Simulation summary

| Compound | Case | Theory | Remark | Separation above the conduction band edge of the valley at 0.33 of the way from Γ to Z, undoped host [eV] | Δ energy of the conduction valley 0.33 of the way from Γ to Z above the CBM, doped vs. undoped [eV] |
|---|---|---|---|---|---|
| Cd-substituted Si₃Ge (P-4m2, 6.25% of Ge atoms replaced, dopant density 7.5×10²⁰ cm⁻³) | ordered alloy, periodically repeated neutral dopants, lattice constants fixed at the undoped r2SCAN values, no SOC | HSE06 on r2SCAN geometries | not checked against measurements; its carriers are neither clearly free nor bound | 0.179 | -0.022 |
| Pb-substituted Si₃Ge (P-4m2, 6.25% of Ge atoms replaced, dopant density 7.5×10²⁰ cm⁻³) | ordered alloy, periodically repeated neutral dopants, lattice constants fixed at the undoped r2SCAN values, no SOC | HSE06 on r2SCAN geometries | not checked against measurements | 0.179 | 0.044 |